Simulation summary

Compound & Space group & System & Method & Result \\
\hline
CsKPb₂Br₆ & Amm2 & - & r²SCAN & mean K–neighbor distance (8 nearest neighbors) 3.475 Å \\
Co₃Cu₂Al₂ & R3m & iridium atom occupying a cobalt lattice site (Ir_{Co}) (site 1 of 3), dopant: Ir, 16.7% & r²SCAN & cell parameter a 2.651 Å; unit-cell parameter c 43.29 Å; average bond length at the dopant site (12 nearest neighbors) 2.633 Å; relative variation of the volume per atom 2.793 % \\